DFT results

the gas-phase ion-pair formation e⁻ + BCl(AsH3) → B(AsH3)⁺ + Cl⁻ + e⁻ by CCSD(T)//ωB97X-D3(BJ) (remark: not checked against measurements; the neutral has a lower form) → 0 K thermochemical threshold energy 8.16 eV
Al/Nb co-doped orthorhombic Pbcn HfO₂ with 12.5% Al and 12.5% Nb on the cation sites, stress-free, one quasi-random Hf24Al4Nb4O64 cell by r²SCAN+rVV10 → effective CN of Al 5.5, mean interatomic distance from Al to its bonded neighbors 1.938 Å, effective CN of Hf 5.8, mean interatomic distance from Hf to its bonded neighbors 2.072 Å, effective CN of Nb 5.5, mean interatomic distance from Nb to its bonded neighbors 1.978 Å
EtNH2 adsorbed on bare Ru(0001), coverage 0.99 per nm², intact by r²SCAN+rVV10 → shortest bond from adsorbate N to surface Ru 2.19 Å, largest Δd(C-N) on adsorption 0.016 Å
Ir(111), with a quarter layer of O in fcc hollows (2×2), O atom (in C10H10Co2O4; bonded to C; O-C 1.15 Å; one of 2 alike) of reacted dicobalt hexacarbonyl tert-butylacetylene (split into C10H10Co2O4 (on Ir), CO (on Ir and O) and CO2 (with O from the slab, with no bond to the surface)), coverage 0.98 per nm² by RPBE ΔSCF on r²SCAN+rVV10 geometries (remark: not checked against measurements; other products may be lower) → core-level O 1s binding-energy shift (relative to O bonded to C in gaseous CCTBA, after adding the adsorbate-free surface's work function) -1.93 eV